[DFT (r2SCAN)] NiV5 (Cmmm): d ln M/d ln V = 4.80, hydrostatic bulk modulus = 190 GPa
[r2SCAN+rVV10] Ba8As5 (C2/m): d ln M/d ln V = -0.56, hydrostatic bulk modulus = 14.4 GPa
[DFT (r2SCAN)] V5Ge3 (I4/mcm): d ln M/d ln V = 6.21, hydrostatic bulk modulus = 142 GPa
[DFT (r2SCAN)] ordered CoSb0.5As0.5 (Pmmn): d ln M/d ln V = 9.84, hydrostatic bulk modulus = 124 GPa
[DFT (r2SCAN)] Co5V3 (Cmmm): d ln M/d ln V = 4.51, hydrostatic bulk modulus = 208 GPa
[DFT (r2SCAN)] Pt4Pd4Fe (I4/mmm): d ln M/d ln V = 0.57, hydrostatic bulk modulus = 218 GPa
[DFT (r2SCAN)] SnZn2Rh4V (P4/mmm): d ln M/d ln V = 1.74, hydrostatic bulk modulus = 199 GPa
[DFT (r2SCAN)] AlTi2Zr (Cmcm): d ln M/d ln V = 9.31, hydrostatic bulk modulus = 101 GPa